DFT results

1. BN, neutral N-on-B antisite in a sheet, 32-atom cell: DFT-HSE06 calculated widest gap near the Fermi level 4.313 eV, calculated gap between filled and empty levels 4.313 eV